Calculated properties

ordered Al₀.₂₅Ga₀.₇₅P₀.₅As₀.₅ (space group Fmm2) | DFT-PBE | excess enthalpy over a mechanical mixture of P4̄m2 Al₂PAs and P4̄m2 Ga₂PAs 2.525 meV atom⁻¹